First-principles data

gaseous Rh(MeCp)2 (name: bis(methylcyclopentadienyl)rhodium) was studied in ωB97X-D3(BJ), where its Hirshfeld charge on the Rh atom equals 0.31 e, its Hirshfeld charge on each methylcyclopentadienyl ligand equals -0.15 e, its Hirshfeld spin population on the Rh atom equals 0.63 and its Hirshfeld spin population on each methylcyclopentadienyl ligand equals 0.18.
gaseous Rh(EtCp)⁺ (doublet, cation of: (ethylcyclopentadienyl)rhodium) was studied in ωB97X-D3(BJ), where its Hirshfeld charge on the Rh atom equals 0.54 e, its Hirshfeld charge on the ethylcyclopentadienyl ligand equals 0.46 e, its Hirshfeld spin population on the Rh atom equals 0.78 and its Hirshfeld spin population on the ethylcyclopentadienyl ligand equals 0.22.
gaseous RhH(OAc)2⁺ (doublet, cation of: bis(acetato)hydridorhodium) was studied in ωB97X-D3(BJ), where its Hirshfeld charge on the Rh atom equals 0.79 e, its Hirshfeld charge on the lone H on the central Rh equals 0.09 e, its Hirshfeld charge on each acetato ligand equals 0.06 e, its Hirshfeld spin population on the Rh atom equals 0.84, its Hirshfeld spin population on the lone H on the central Rh equals -0.01 and its Hirshfeld spin population on each acetato ligand equals 0.09.
gaseous RhCp(C2H4) (name: (cyclopentadienyl)(ethylene)rhodium) was studied in ωB97X-D3(BJ), where its Hirshfeld charge on the Rh atom equals 0.31 e, its Hirshfeld charge on the cyclopentadienyl ligand equals -0.10 e and its Hirshfeld charge on the ethylene ligand equals -0.21 e.
Within ωB97X-D3(BJ), gaseous RhF(OH)⁻ (triplet, anion of: fluoro(hydroxo)rhodium) is found to have a Hirshfeld charge on the Rh atom of -0.10 e, a Hirshfeld charge on the F atom of -0.47 e, a Hirshfeld charge on the hydroxo ligand of -0.43 e, a Hirshfeld spin population on the Rh atom of 1.76, a Hirshfeld spin population on the F atom of 0.10 and a Hirshfeld spin population on the hydroxo ligand of 0.13.
gaseous Rh(allyl)3 (name: tris(allyl)rhodium) was studied in ωB97X-D3(BJ), where its Hirshfeld charge on the Rh atom equals 0.39 e, its least positive Hirshfeld charge on one allyl ligand equals -0.14 e and its most positive Hirshfeld charge on one allyl ligand equals -0.11 e.
gaseous Rh(hfac)(C2H4)2 (name: bis(ethylene)(hexafluoroacetylacetonato)rhodium) was studied in ωB97X-D3(BJ), where its Hirshfeld charge on the Rh atom equals 0.36 e, its Hirshfeld charge on the hexafluoroacetylacetonato ligand equals -0.32 e and its Hirshfeld charge on each ethylene ligand equals -0.02 e.
Within ωB97X-D3(BJ), gaseous RhO2⁺ (singlet, cation of: rhodium dioxide) is found to have a Hirshfeld charge on the Rh atom of 1.15 e and a Hirshfeld charge on each O atom of -0.07 e.